{"formula": "clean β-Si3N4(0001) surface", "case": "surface Si atom (bonded to 3 N, and to Ru of the adsorbate; 0.2 Å below the adsorbate-free surface's top heavy atom) beside intact adsorbed Ru(EtCp)2, θ = 0.67 nm⁻²", "xc": "r2SCAN on r2SCAN+rVV10 geometries", "remark": "the surface is metastable, as it has a lower form; partly dissociated, with a bond stretched by over 18%", "Bader effective charge of silicon in the ground state [e]": 2.50, "final-state partial charge on Si from Bader analysis, including the charge of the core hole [e]": 2.11}
{"formula": "In-Ga-Zn oxide (amorphous, 1:4:1 metal atomic ratio)", "case": "O atom (neighbours Ga at 1.95 Å (which has 5 O), Ga at 2.10 Å (5 O), In at 2.14 Å (5 O), In at 2.17 Å (6 O); 2.45 Å from the defect) at an O vacancy (charge 0; the missing O was bonded to 1 In, 2 Ga and 1 Zn; nearest metals Ga at 1.5 Å, Zn at 1.7 Å, Ga at 2.3 Å, In at 2.3 Å and Ga at 3.5 Å)", "xc": "HSE06 ΔSCF on r2SCAN geometries", "remark": "not checked against measurements; a learned potential made the glass", "O 1s chemical shift in binding energy, referenced to the average of all O sites in the defect-free film [eV]": 0.28}
{"formula": "amorphous SiO2 with 4.1 OH per nm²", "case": "band of the Si-C stretch of CH2 bonded to C and Si (mixed with the skeletal bend at Si bonded to C, two Cl and O; symmetric Si-O stretch of O bonded to two Si; one mode per cell) at the reacting site after the step O-H* + Si(nPr)Cl3 → O-Si(nPr)Cl2* + HCl, 1.5 nm² cell", "xc": "PBEsol", "remark": "such values missed their lab check in r2SCAN+rVV10; one small patch, and a learned potential made the glass; the product may have lower forms", "ω_harm [cm⁻¹]": 760}
{"formula": "amorphous In-Ga oxide (In:Ga = 2:1)", "case": "Ga atom (bonded to 5 O at 1.86 to 1.99 Å), defect-free, quenched sample 4", "xc": "r2SCAN", "remark": "such values missed their lab check; a learned potential made the glass", "⁷¹Ga quadrupole coupling constant (C_Q) [MHz]": 10.0, "quadrupolar asymmetry": 0.35}